Calculated properties

We ran r²SCAN + one-dimensional multiphonon theory with HSE06 coupling on N on O's site next to interstitial H in alpha-quartz SiO2 (P3221) (net spin 1 μB at charge +1 and 0 μB at charge 0) (remark: from an extrapolated curve; such values missed their lab check badly, and real capture can be far faster) and found that its hole-capture cross section of the 0 charge state at 300 K, direct multiphonon process is 4.1e-17 cm².
We ran HISS + one-dimensional multiphonon theory with HSE06 coupling on a vacancy of O next to interstitial H in HfZrO4 (Pc) (on the O site with 2 Hf + 1 Zr neighbours at a mean 2.11 Å, net spin 0 μB at charge +3 and 1 μB at charge +2) (remark: one charge is never the lowest (negative U); the pair isn't bound at some charges; from an extrapolated curve; such values missed their lab check badly, and real capture can be far faster) and found that its electron trapping cross-section at 300 K, direct multiphonon mechanism, trap charge +3 before capture is 6.1e-15 cm².
We ran HISS + one-dimensional multiphonon theory with HSE06 coupling on interstitial Fe in alpha-Al2O3 (R-3c) (net spin 1 μB at charge -1 and 2 μB at charge -2) (remark: one charge is never the lowest (negative U); the spin is unsure; a lower electronic state was found; the carrier changes its orbital on the way; one vibration describes it poorly; such values missed their lab check badly, and real capture can be far faster) and found that its electron trapping cross-section at 300 K, direct multiphonon mechanism, trap charge -1 before capture is 7.4e-21 cm².
We ran r²SCAN + one-dimensional multiphonon theory with HSE06 coupling on a F_O center in zircon-type hafnium silicate (M_tot = 1 μ_B at q = 0, M_tot = 0 μ_B at q = -1) (remark: one charge is never the lowest (negative U); near or past the s-wave limit, so it only shows fast capture; such values missed their lab check badly, and real capture can be far faster) and found that its electron trapping cross-section at 300 K, direct multiphonon mechanism, trap charge 0 before capture is 7.6e-15 cm².
When a Co_Si center in 3C-silicon carbide (F-43m, cubic) (overall spin moment 3 μB when the defect charge is 0, 4 μB when it is -1, metastable arrangement when it is 0) is calculated with HISS + one-dimensional multiphonon theory with HSE06 coupling (remark: the spin is unsure; other routes probably dominate; such values missed their lab check badly, and real capture can be far faster), the electron trapping cross-section at 300 K, direct multiphonon mechanism, trap charge 0 before capture is 6.9e-24 cm².
When a C_i center in m-zirconium dioxide (overall spin moment 1 μB when the defect charge is -1, 0 μB when it is -2, metastable arrangement when it is -2) is calculated with HISS + one-dimensional multiphonon theory with HSE06 coupling (remark: one charge is never the lowest (negative U); such values missed their lab check badly, and real capture can be far faster), the electron trapping cross-section at 300 K, direct multiphonon mechanism, trap charge -1 before capture is 9.5e-18 cm².
We ran DD-r²SCAN + one-dimensional multiphonon theory with HSE06 coupling on Ga on In's site next to a vacancy of In in bixbyite In2O3 (Ia-3) (on the In site with 6 O neighbours at a mean 2.19 Å and the In site with 6 O neighbours at a mean 2.19 Å, net spin 2 μB at charge +1 and 1 μB at charge 0) (remark: the same atoms are lower as another defect; other routes probably dominate; such values missed their lab check badly, and real capture can be far faster) and found that its electron trapping cross-section at 300 K, direct multiphonon mechanism, trap charge +1 before capture is 1.9e-16 cm².
When an Al_B center in h-boron nitride (P63/mmc, hexagonal) (M_tot = 0 μ_B at q = 0, M_tot = 1 μ_B at q = -1) is calculated with DD-r²SCAN + one-dimensional multiphonon theory with HSE06 coupling (remark: one charge is never the lowest (negative U); one vibration describes it poorly; from an extrapolated curve; such values missed their lab check badly, and real capture can be far faster), the electron trapping cross-section at 300 K, direct multiphonon mechanism, trap charge 0 before capture is 1.1e-14 cm².
When a N_O center in anatase titanium dioxide (I41/amd, tetragonal) (overall spin moment 1 μB when the defect charge is +2, 0 μB when it is +1, metastable arrangement when it is +2) is calculated with HSE06 + one-dimensional multiphonon theory (remark: one charge is never the lowest (negative U); other routes probably dominate; such values missed their lab check badly, and real capture can be far faster), the electron trapping cross-section at 300 K, direct multiphonon mechanism, trap charge +2 before capture is 1e-16 cm², the electron trapping cross-section at 150 K, direct multiphonon mechanism, trap charge +2 before capture is 2.3e-16 cm², the electron trapping cross-section at 450 K, direct multiphonon mechanism, trap charge +2 before capture is 6.1e-17 cm², the electron capture coefficient Cn at 300 K by direct multiphonon capture, initial charge state +2 is 1.3e-09 cm³/s and the activation energy of the electron capture cross-section near 300 K, charge state +2 is -0.03 eV.
We ran HSE06 + one-dimensional multiphonon theory on Ru on Cd's site in zinc-blende CdTe (F-43m) (net spin 1 μB at charge +1 and 2 μB at charge 0, in a metastable form at charge 0) (remark: from an extrapolated curve; other routes probably dominate; such values missed their lab check badly, and real capture can be far faster) and found that its electron trapping cross-section at 300 K, direct multiphonon mechanism, trap charge +1 before capture is 4.5e-22 cm², its electron trapping cross-section at 450 K, direct multiphonon mechanism, trap charge +1 before capture is 3.5e-20 cm², its electron capture coefficient Cn at 300 K by direct multiphonon capture, initial charge state +1 is 1.7e-14 cm³/s and its activation energy of the electron capture cross-section near 300 K, charge state +1 is 0.32 eV.
When a N_i center in cubic diamond (carbon) (M_tot = 0 μ_B at q = +1, M_tot = 1 μ_B at q = 0) is calculated with HISS + one-dimensional multiphonon theory with HSE06 coupling (remark: such values missed their lab check badly, and real capture can be far faster), the hole-capture cross section of the 0 charge state at 300 K, direct multiphonon process is 2.6e-20 cm².
We ran HISS + one-dimensional multiphonon theory with HSE06 coupling on the Sn_Ga–F_i pair in monoclinic IGZO (P2/m, monoclinic) (cation-ordered structure, total magnetic moment 1 μB for q = +1 and 0 μB for q = 0) (remark: one vibration describes it poorly; other routes probably dominate; such values missed their lab check badly, and real capture can be far faster) and found that its electron trapping cross-section at 300 K, direct multiphonon mechanism, trap charge +1 before capture is 1.3e-16 cm².
We ran HISS + one-dimensional multiphonon theory with HSE06 coupling on a Zn_Sn center in cassiterite (tin dioxide) (M_tot = 2 μ_B at q = 0, M_tot = 1 μ_B at q = -1) (remark: the same atoms are lower as another defect; from an extrapolated curve; near or past the s-wave limit, so it only shows fast capture; such values missed their lab check badly, and real capture can be far faster) and found that its hole-capture cross section of the -1 charge state at 300 K, direct multiphonon process is 2e-13 cm².
We ran r²SCAN + one-dimensional multiphonon theory with HSE06 coupling on the Vac_Ga–F_i pair in wurtzite gallium nitride (M_tot = 1 μ_B at q = -1, M_tot = 0 μ_B at q = -2) (remark: the spin is unsure; such values missed their lab check badly, and real capture can be far faster) and found that its electron trapping cross-section at 300 K, direct multiphonon mechanism, trap charge -1 before capture is 2.7e-18 cm².
When the As_Si–Pt_Si pair in diamond cubic silicon (Fd-3m, cubic) (M_tot = 0 μ_B at q = +1, M_tot = 1 μ_B at q = 0) is calculated with HSE06 + one-dimensional multiphonon theory (remark: from an extrapolated curve; other routes probably dominate; such values missed their lab check badly, and real capture can be far faster), the electron trapping cross-section at 300 K, direct multiphonon mechanism, trap charge +1 before capture is 1.7e-19 cm², the electron trapping cross-section at 150 K, direct multiphonon mechanism, trap charge +1 before capture is 2.8e-21 cm², the electron trapping cross-section at 450 K, direct multiphonon mechanism, trap charge +1 before capture is 2e-18 cm², the electron capture coefficient Cn at 300 K by direct multiphonon capture, initial charge state +1 is 3.6e-12 cm³/s, the activation energy of the electron capture cross-section near 300 K, charge state +1 is 0.16 eV and the hole-capture cross section of the 0 charge state at 300 K, direct multiphonon process is 5.5e-20 cm².
We ran r²SCAN + one-dimensional multiphonon theory with HSE06 coupling on the Be_Ga–Vac_As pair in ZB gallium arsenide (m = 1 μB (q = +1) and 0 μB (q = 0), metastable geometry for q = +1 and 0) (remark: one charge is never the lowest (negative U); one vibration describes it poorly; one charge would lose its carrier to a band; other routes probably dominate; such values missed their lab check badly, and real capture can be far faster) and found that its electron trapping cross-section at 300 K, direct multiphonon mechanism, trap charge +1 before capture is 1.1e-16 cm².